Simulation summary

We ran r²SCAN on the F-O complex (off-center substitutional F at the Co site, interstitial O) in Co (space group Fm-3m) (separated by 3.79 Å, 1 host atom adjacent to both, 4 Co around F, 6 Co around O, 108-site supercell) and found that its local magnetic moment on F is 0.08 μ_B and its local magnetic moment on O is 0.18 μ_B.